First-principles data

Crystal; Symmetry; Theory; Volume-normalised absorption cross-section of a small spherical particle in water over 400–700 nm [μm²/μm³]; Volume-normalised absorption cross-section of a small spherical particle in water over 700–1350 nm [μm²/μm³]
rhombohedral Th2Ga2Te; R-3m; r2SCAN+rVV10; 17; 6.1
tetragonal CaScHfPt2; I-4m2; r²SCAN; 21; 8.1
SrRhSn3; I4mm; r²SCAN; 18; 5.0
monoclinic Pt2B; P2_1/c; r²SCAN; 19; 5.0
orthorhombic Ni3Te2; Ibam; r²SCAN; 21; 5.1
monoclinic PtTe5; C2/m; r2SCAN+rVV10; 18; 2.7
monoclinic Sc6NS2; P2_1/c; r²SCAN; 23; 7.5
orthorhombic Nb3In; Cmcm; r²SCAN; 11; 3.7
tetragonal Ba2AuAl7; P-4m2; r²SCAN; 12; 5.4
CaMn7O12; Im-3; r2SCAN+U; 12; 19
tetragonal Rh5Zn4Sn; P4/mmm; r²SCAN; 19; 6.7
tetragonal CaScRh; P4/nmm; r²SCAN; 20; 5.6